Simulation summary

When Fe on the Mo site ($\mathrm{Fe_{Mo}}$) in a sheet of MoS$_2$ (1 in 12) is calculated with DFT-PBEsol, the unit-cell parameter a is 3.136 Å, the out-of-plane distance between the outermost atoms is 3.134 Å, the ⟨d$_{NN}$⟩ (dopant site, 6-fold coordination) is 2.267 Å and the change in the in-plane area per atom is -0.326 %.
When the AsGaInSb (11$\bar{2}$0) surface [R3m] (8.8 Å film) is calculated with DFT-PBE, the ionization potential is 4.73 eV.
When O$_7$Sb$_2$Si [P6$_3$/m] is calculated with PBE+D2 (remark: doubtful: it includes the strain energy of another functional's geometry), the formation enthalpy is -1.47 eV atom⁻¹.
When Sn on the Ga site ($\mathrm{Sn_{Ga}}$) in AlGaO$_3$ [R32] (1 in 8) is calculated with DFT-PBEsol, the unit-cell parameter a is 4.953 Å, the c is 13.30 Å, the ⟨d$_{NN}$⟩ (dopant site, 6-fold coordination) is 2.160 Å and the ΔV$_{atom}$/V$_{atom}$ is 2.975 %.
We ran DFT-PBE on TaTiRu2 [P4/mmm] and found that its unit-cell parameter a is 3.098 Å, its c is 6.364 Å, its theoretical density is 11.71 g cm⁻³, its average nearest-neighbour interatomic distance is 2.691 Å and its separation of the closest pair of atoms is 2.673 Å.
When a film with its surfaces parallel to the (010) planes of MoNb (about 9 Å thick ({110} on the underlying cubic axes)) is calculated with RPBE, the work function φ is 4.32 eV.
When W3VS8 [P-6m2] is calculated with PBE+D3(BJ), the unit-cell parameter a is 3.151 Å and the c is 23.96 Å.
When a neutral F vacancy in ScF3 [Pm-3m] (32-atom cell) is calculated with DFT (r2SCAN), the M$_{tot}$ per cell is 1 μB and the max. atomic spin moment m$_s$ is 0.213 μB.
When the (010) surface of MgZn2SeTe2 [Imm2] (4.3 Å film) is calculated with DFT-PBEsol, the average nearest-neighbour interatomic distance is 2.510 Å, the film thickness t from the outermost nuclear positions is 3.632 Å and the separation of the closest pair of atoms is 2.444 Å.
When the CoFe$_2$Pd (1 1 0) surface [P4/mmm] (3.8 Å film) is calculated with DFT-PBEsol (remark: doubtful), the electron spin polarization in an energy window around E$_F$ is -61.66 %.
We ran DFT-PBEsol on the CNTaTi (11$\bar{2}$0) surface [R3m] (9.2 Å film) (remark: doubtful) and found that its electronic density of states near the Fermi level (within about 0.2 eV) is 0.308 states/eV per atom.
We ran DFT-PBE on the wurtzite AlP (10$\bar{1}$0) surface (13.5 Å film) and found that its conduction band minimum below the vacuum level is 3.92 eV.
We ran r2SCAN+D4 on the (11-20) surface of CdHgSTe [P3m1] (4.5 Å film) and found that its conduction band minimum below the vacuum level is 3.76 eV.
We ran DFT-PBE on the NiPtW (0 1 0) surface [Imm2] (5.6 Å film) and found that its work function φ is 4.79 eV.
When HfS$_4$Zr [P2/m] is calculated with r2SCAN+D3(BJ)-ATM, the formation enthalpy is -1.88 eV atom⁻¹.
We ran DFT (LDA) on a neutral Ge-on-C antisite ($\mathrm{Ge_{C}}$) in CGe$_3$Si$_4$ [P$\bar{4}$3m] (32-atom cell) and found that its electronic density of states near the Fermi level (within about 0.4 eV) is 0.069 states/eV per atom.